With r2SCAN+rVV10 with HSE06 band edges, we obtain for the tetragonal Ga2AsP(100) [zincblende (110)]/cubic ZnS(110) heterojunction (remark: not checked against measurements) an Ev(Ga2AsP) - Ev(ZnS) of 1.46 eV and an Ec(Ga2AsP) - Ec(ZnS) of -0.18 eV.

With r2SCAN, we obtain for crystalline Hf3W on amorphous Al2O3 with 7 O/nm² between them (remark: a learned potential made the glass) a vacuum work function of the separated metal slab of 3.654 eV and a rigid work of separation of 2.621 J/m^2.

Calculations on Ru(0001) on top of Li3PO4(110) with r2SCAN+rVV10 with HSE06 band edges yield an n-type SBH of 4.40 eV.

With r2SCAN+rVV10 with HSE06 band edges, we obtain for Cmcm SnSe(111) on Pca21 HfO2(110) an Ev(SnSe) - Ev(HfO2) of 3.63 eV and an Ec(SnSe) - Ec(HfO2) of -1.92 eV.

With r2SCAN+rVV10, we obtain for the orthorhombic LiB3O5(100)/rhombohedral RbHoS2(10-14) interface an ideal work of separation (W_sep) of 0.54 J/m^2, a shortest nearest-neighbor distance across the interface of 2.23 Å and a dipole potential step across the interface of -1.41 eV.

With r2SCAN+rVV10, we obtain for Sn(100) on top of Ta2O5(110) (remark: this method failed a lab check: a work of adhesion's change between two substrates) a separation work of 0.63 J/m^2, an adhesion energy Wad (capped at twice the metal's surface energy) of 0.63 J/m^2 and a θc of 87 °.

With r2SCAN+rVV10, we obtain for the hexagonal V2AlC(0001)/cubic BaO(100) interface a shortest nearest-neighbor distance across the interface of 1.74 Å and a dipole potential step across the interface of 3.41 eV.

Calculations on R3m MoS2(0001) on P21/c Ag2SiS3(10-1) with r2SCAN+rVV10 yield an ideal work of separation (W_sep) of 0.22 J/m^2, a shortest nearest-neighbor distance across the interface of 2.59 Å and a dipole potential step across the interface of -0.28 eV.

Calculations on Al1 As2 Ga1 in P-4m2, No. 115 with HSE06 yield a calculated energy gap including spin-orbit interaction of 1.77 eV.

Calculations on Fdd2 Au2O3(010) on C2/m As2Te3(100) with r2SCAN+rVV10 with HSE06 band edges yield an Ev(Au2O3) - Ev(As2Te3) of -1.36 eV and an Ec(Au2O3) - Ec(As2Te3) of 0.47 eV.

Calculations on an Au3Ta gate electrode on HfSiO4 with r2SCAN (remark: a learned potential made the glass; this method failed a lab check: effective work function on HfO₂) yield an effective gate work function φm,eff of 4.557 eV.

With r2SCAN with HSE06 band edges, we obtain for crystalline Nb3TaC4 on amorphous HfO2 with 4.5 O/nm² between them (remark: a learned potential made the glass; doubtful) a p-type SBH of 3.96 eV.

Calculations on P-4m2 AlInP2(001) [zincblende (100)] on P4/nmm ThOSe(001) with r2SCAN+rVV10 with HSE06 band edges yield an Ev(AlInP2) - Ev(ThOSe) of 0.63 eV and an Ec(AlInP2) - Ec(ThOSe) of 1.50 eV.

Calculations on a CoSi2(111) contact to 1L MoTe2 with r2SCAN+rVV10 yield an unrelaxed W_sep of 0.405 J/m^2, a monolayer–substrate separation of 3.212 Å, a WF of the contact of 5.283 eV and a ΔE_vac on adding the sheet of -0.451 eV.

With r2SCAN, we obtain for a crystalline Rh gate electrode on ZrO2, interfacial oxygen 2 nm⁻² (remark: a learned potential made the glass; this method failed its lab check) an effective gate work function φm,eff of 5.159 eV.

Calculations on the B2 TbMg(100)/cubic ZnSe(100) interface with r2SCAN+rVV10 yield a shortest nearest-neighbor distance across the interface of 2.62 Å and a dipole potential step across the interface of -2.74 eV.